DFT results

| Crystal | Method | Zr-H distance to the leaving ligand in the reactant [Å] | Total Wiberg-Mayer bond order to the leaving ligand | Relaxed force constant of the bond that breaks [N/m] | Bader charge on the leaving ligand in the reactant [e] | Electronic dissociation energy to unrelaxed fragments [kJ/mol] |
|---|---|---|---|---|---|---|
| gas-phase reaction ZrH(OMe)3 → Zr(OMe)3 + H | PBE0-D3(BJ) | 1.874 | 0.83 | 151 | -0.58 | 323 |